First-principles data

With WC, we obtain for SrLiP (P63/mmc) a theoretical band gap E_g of 1.15 eV.

With LAK, we obtain for trigonal Sn2BO3Br (P321) a theoretical smallest valence-to-conduction band gap at the same k-point of 3.080 eV.

With DFT-PBEsol, we obtain for rhombohedral NiFe3 (R-3m) a magnetic moment per atom of 2.05 μB/atom.

Calculations on hexagonal AuAgCs2Se2 (P-6m2) with DFT-PBEsol yield a G_Hill of 15.92 GPa, a polycrystalline Young's modulus (Hill) of 41.36 GPa, a c11 of 74.73 GPa, a c12 of 44.19 GPa, a c13 of 13.78 GPa and a c33 of 42.19 GPa.

Calculations on triclinic C18H8B2N4O4 (P-1) (at 3 GPa) with r²SCAN+rVV10 (remark: doubtful: the k-points may have missed a band edge, or a crossing of bands) yield an electron band mass of 1.91 mₑ.

Calculations on tetragonal Ni3Pt4Cu (I4/mmm) with DFT-PBEsol yield a bulk modulus K of 243 GPa.

Calculations on orthorhombic C2N2Se3 (Pnma) (at 2 GPa) with DD-r²SCANH yield a theoretical smallest valence-to-conduction band gap at the same k-point of 3.563 eV.

Calculations on trigonal In2Sb7 (P-31m) with DFT-PBEsol yield a volume per atom of 26.6 Å³ per atom.